DFT results

beta-Si₃N₄ (space group P6₃/m), C incorporated on the N sublattice (C_N) (site 1 of 2), substitution level 1/16
functional: PBEsol
net spin magnetic moment per cell: 1 μB
largest local spin magnetic moment μ_spin: 0.378 μB

Ge3Si3N8 (space group P-6), Al substituting for Ge, 1 in 6
functional: revPBE
remark: doubtful: the moment doesn't fit the electron count, so bands are partly filled on this k-mesh
net spin magnetic moment per cell: 0.852 μB
largest local spin magnetic moment μ_spin: 0.219 μB

GeSi2N4 (space group Pm), Al substituting for Si (site 1 of 4), 1 in 8
functional: PBE
remark: doubtful: the moment doesn't fit the electron count, so bands are partly filled on this k-mesh
net spin magnetic moment per cell: 0.727 μB
largest local spin magnetic moment μ_spin: 0.146 μB

LiAuF6 (space group R-3), Cd substituting for Au, 1 in 4
functional: r2SCAN+rVV10
net spin magnetic moment per cell: 3 μB
largest local spin magnetic moment μ_spin: 0.404 μB

Pd₂Pt (space group P3̄m1), Co incorporated on the Pd sublattice (Co_Pd) (next to 12 Pd), substitution level 1/16
functional: PBE
net spin magnetic moment per cell: 5.445 μB
largest local spin magnetic moment μ_spin: 2.239 μB

GaAs (space group P3m1), Fe incorporated on the Ga sublattice (Fe_Ga), substitution level 1/18
functional: PBEsol
remark: doubtful: the moment doesn't fit the electron count, so bands are partly filled on this k-mesh
net spin magnetic moment per cell: 3.859 μB
largest local spin magnetic moment μ_spin: 2.873 μB

A-type La₂O₃, neutral La-site vacancy (V_La), 30-atom supercell
functional: PBEsol
net spin magnetic moment per cell: 3 μB
largest local spin magnetic moment μ_spin: 0.286 μB

ZnCdTe₂ (space group P3m1), Mn incorporated on the Zn sublattice (Mn_Zn), substitution level 1/9
functional: PBE
net spin magnetic moment per cell: 5.001 μB
largest local spin magnetic moment μ_spin: 4.220 μB